Q: What does r2SCAN+U give for CoAsO4 (No. 109)?
A: The electron effective mass in the ab plane is 0.68 m₀ and the electron effective mass along c is 1.0 m₀.

Task: estimate the DFT (r2SCAN) result for AgCrSnSe2S2 (Imm2).
Answer: Néel transition temperature 92 K, MFA critical temperature Tc 141 K, paramagnetic Curie–Weiss temperature 30 K, energy span of the magnon dispersion 39 meV, maximum spin wave speed c_max 7.7 km s⁻¹ and lowest magnon velocity 5.6 km s⁻¹